Simulation summary

phosphorene/ZrNI vdW heterojunction by r2SCAN+rVV10 with HSE06 band edges (remark: this method failed a lab check: barrier for holes) => hole barrier from the bottom layer into the top layer -0.0180 eV
ML GaTe/Mg (0001) interface by r2SCAN+rVV10 with HSE06 band edges (remark: this method failed a lab check: a barrier's change between two contacts, against spectra) => Schottky barrier Φ$_{n}$ 0.435 eV, Schottky barrier Φ$_{p}$ 1.69 eV